Computed values

Q: What does r²SCAN give for tetragonal ordered BaIn₂.₅Ga₁.₅ (No. 115)?
A: The CIE 1976 lightness is 82, the CIE 1976 a* coordinate is 0.00, the b* is -4 and the chroma (C*ab) is 4.

Task: estimate the r²SCAN+U result for rhombohedral Cs₂CuNi₃F₁₂ (No. 166).
Answer: Drude plasma energy ħΩ_p 0.34 eV, square root of the mean-square Fermi velocity 1.99 ×10⁵ m/s, resistivity–mean free path product (ρλ) 857 ×10⁻¹⁶ Ω m², plasma frequency along the direction where it is lowest 0.05 eV, highest plasma frequency ωp in any direction 0.42 eV and best-axis ρλ 576 ×10⁻¹⁶ Ω m²

Q: What does r²SCAN give for monoclinic Na₄RuN₃ (No. 9)?
A: The m*_DOS (electrons) is 11 m₀, the effective DOS Nc (T = 300 K) is 9.3e+20 cm⁻³, the energy of the next same-spin conduction band above the lowest conduction band is 0.20 eV, the hole mass is 17 m₀, the hole DOS mass mdh is 13 m₀ and the effective DOS Nv (T = 300 K) is 1.2e+21 cm⁻³.

Task: estimate the r²SCAN result for tetragonal SrMg₂Ag₂ (No. 139).
Answer: heat of formation -0.22 eV/atom

Task: estimate the r²SCAN result for trigonal Sr₃Mn₂Cu₂As₄ (No. 164).
Answer: m*_DOS (electrons) 2.6 m₀, effective DOS Nc (T = 300 K) 1.1e+20 cm⁻³, energy of the next same-spin conduction band above the lowest conduction band 0.13 eV, hole mass 0.29 m₀, hole DOS mass mdh 0.62 m₀ and effective DOS Nv (T = 300 K) 1.2e+19 cm⁻³

Q: What does r²SCAN+rVV10 give for Tl2PuS3 (P21/m)?
A: The valence-band separation Ev1 − Ev2 within the VBM spin channel is 0.01 eV.

Q: What does r²SCAN+rVV10 give for monoclinic Bi₄As₃S (No. 6)?
A: The C11 is 57.8 GPa, the C12 is 27.6 GPa, the C13 is 35.2 GPa, the C22 is 80.2 GPa, the C23 is 55.7 GPa and the C33 is 56.7 GPa.

Q: What does r²SCAN give for La9Rh4Ir2 (P-3c1)?
A: The calculated E_gap is 0.00 eV.

Task: estimate the r²SCAN+rVV10 result for C13H16N2O2S (P-1).
Answer: closest H–N contact distance 1.02 Å, closest C–H contact distance 1.08 Å, closest C–O contact distance 1.23 Å, closest C–N contact distance 1.35 Å, minimum C–C interatomic distance 1.38 Å and closest C–S contact distance 1.67 Å

Q: What does r²SCAN+U shifted to the HSE06 gap give for Sr2FeF7 (P21/c)?
A: The index of refraction at 589 nm along a principal axis tilted 17° from a is 1.55, the b-axis refractive index at 589 nm is 1.56 and the principal index of refraction at λ = 589 nm with vibration direction 18° from c is 1.56.

Q: What does r²SCAN give for La12Co2Ir5 (C2/m)?
A: The average Bader charge of La is 1.14 e, the average Bader charge of Co is -1.37 e and the average Bader charge of Ir is -2.19 e.

Task: estimate the r²SCAN result for Co3VSe2S2 (Cmm2).
Answer: m*_DOS (electrons) 5.4 m₀, effective DOS Nc (T = 300 K) 3.2e+20 cm⁻³, energy of the next same-spin conduction band above the lowest conduction band 0.14 eV, hole mass 3.7 m₀, hole DOS mass mdh 5.0 m₀ and effective DOS Nv (T = 300 K) 2.8e+20 cm⁻³